First-principles data

r2SCAN+rVV10 gives the reaction O-[C6H11]* + MoO2Cl2 → O-MoOCl2(O[C6H11])* at a full inhibitor layer of 3-hexyne (bound by hexyne + H* → C6H11*; 2.7 per nm²) on amorphous MoO3 with 4.1 OH/nm² (model of the native oxide on Mo) (in-plane cell area 1.46 nm²) (remark: one patch of a glass that a learned potential made) a shorter forming-or-breaking C-O distance at the TS of 1.33 Å, a longer of the two reacting C-O distances at the TS of 1.85 Å and a reacting Mo···O separation at the transition state of 3.52 Å.
r2SCAN+rVV10 predicts that the reaction [C11H19O2]* + RuO4 → [C11H19O2]O2RuO2* at a full inhibitor layer of 2,2,6,6-tetramethyl-3,5-heptanedione (enol) (bound by Hthd + OH* → C11H19O2* + H2O; 1.4 per nm²), less one molecule per cell, on amorphous SiO2 surface with an OH density of 4.1 nm⁻² (in-plane cell area 1.45 nm²) (remark: an unconfirmed saddle; one patch of a glass that a learned potential made; the slab has a lower form) has a shorter forming-or-breaking C-O distance at the TS of 2.01 Å and a longer of the two reacting C-O distances at the TS of 2.05 Å.